Simulation summary

| crystal | case | theory | remark | ⟨ICOHP⟩ of intact Cu–Cu back bonds prior to surface modification (lifted surface Cu bearing 5 added F) [eV] | avg. ICOHP, intact back bonds to Cu (modified surface, lifted surface Cu bonded to 5 added F) [eV] |
|---|---|---|---|---|---|
| Cu(111) surface carrying 13.7 adsorbed fluorine atoms per nm², with no termination before adsorption | 0.66 nm² supercell | r2SCAN+rVV10 | a rebuilt layer, which a real surface needn't reach; from a provisional projection | -0.91 | -0.08 |